Calculated properties

La4SnAsS2 (P2/m), neutral La vacancy (next to 1 As, 3 S and 2 Sn), 32-atom cell, from the pure elements by r2SCAN → formation enthalpy 4.01 eV
Ga5AlN3P3 (No. 8), neutral gallium monovacancy (next to 3 N and 1 P), 36-site supercell, all Δμ = 0 relative to the elemental phases by AM05 (remark: doubtful: it includes the strain energy of another functional's geometry) → formation enthalpy 4.13 eV